Simulation summary

LiMgVO₄ [#74] (nonmagnetic calculation) was studied in r2SCAN, where its density equals 3.48 g/cm³ and its cohesive energy equals 5.49 eV/atom.

double perovskite NaBa₂IO₆ was studied in r2SCAN (remark: with a line 90% as strong at 411 cm⁻¹), where its frequency of the strongest infrared line equals 674 cm⁻¹.

Within r2SCAN's bands fitted to HSE06's (with spin-orbit coupling), SrAgP [#194] is found to have a band gap of the bands used, in HSE06 with spin-orbit coupling of 0.90 eV.

Within r2SCAN, Ca₅Ti₂As₆ [#55] is found to have an electronic permittivity of 9.48, a lowest optical vibration at Γ of 49 cm⁻¹ and a highest vibration at Γ, with the longitudinal shift of 348 cm⁻¹.

Within r2SCAN+rVV10, Zn(SeCN)₂ [#82] is found to have a static dielectric constant of 5.0.

Within r2SCAN+rVV10, TlBSe₃ [#9] (remark: without LO-TO splitting) is found to have a highest zone-center phonon frequency of 663 cm⁻¹.

Within HSE06, RbCdScTe₃ [#166] is found to have a calculated band gap of 1.73 eV.

Within HSE06+D3, zinc-blende CdS is found to have a calculated band gap of 2.20 eV. Measurements on it find a band gap of 2.4 eV (sphalerite).

CsK₂As₇P₄ [#14] was studied in r2SCAN+rVV10, where its net magnetic moment equals 0.00 μB per atom.

Within r2SCAN+rVV10, AlSeBr [#14] is found to have a volume of 27.7 Å³ per atom.

Within r2SCAN, Ba₃MgTe₂F₄ [#119] is found to have a formation energy of -3.15 eV per atom.

Within r2SCAN+rVV10, Li₃LuF₆ [#12] (remark: without LO-TO splitting) is found to have a highest zone-center phonon frequency of 516 cm⁻¹.